Q: What does r²SCAN give for Si-site Re at a perfect (undissociated) screw dislocation in elemental silicon [Fd-3m] (Burgers vector 1/2⟨110⟩, line along ⟨110⟩, core structure: glide set, reconstructed with a double period, one defect per 15.4 Å of line)?
A: The nearest-neighbor distance of Re at the dislocation core, charge state -1 is 2.33 angstrom, the q_Löwdin(Re) at the dislocation core, defect charge q = -1 is 0.04 e, the separation between the most favourable binding site and the centre of the dislocation core in charge state -1 is 1.4 angstrom and the excess Voronoi volume, in the undecorated dislocation core, of the lowest-energy site for defect charge -1 is 4.7 %.